Simulation summary

| crystal | case | method | remark | result |
|---|---|---|---|---|
| elementary step SiCl2CH3* + * → CH3* + SiCl2* on Si-terminated NiSi2(111) | - | r2SCAN+rVV10//rev-vdW-DF2 | not checked against measurements | reaction energy for separately adsorbed reactants and products 0.23 eV |
| the reaction RhF* → Rh* + F* on Rh(111) precovered with 9.9 AlF per nm² | 1.01 nm² cell | optB88-vdW//rev-vdW-DF2 | this method puts whole depositions too far uphill; the layer rearranges into a higher form than its reference, and a lower one may exist; an adsorbed state may be short-lived | reaction energy for separately adsorbed reactants and products 0.73 eV |
| Al3O3N in the amorphous state | reaction Al-O + H2O → Al-OH + H-O of one molecule with one Al-O bond, mean value for 3 representative bonds | r2SCAN+rVV10 | this method missed its lab check on reaction energies; a learned potential made the glass; the search is unsure in glasses with a metal; many such bonds gave no path; at some sites the attacked bond doesn't fully break; at some sites it includes a lasting rearrangement of the glass | net reaction energy E_rxn (reference: molecule in vacuum and empty glass matrix, negative values favorable) 0.78 eV |
| decomposition of chemisorbed or physisorbed HCO to surface-bound CO and H on Al/Sc-terminated Al3Sc(111) | - | rev-vdW-DF2 | not checked against measurements | reaction energy for separately adsorbed reactants and products 0.20 eV |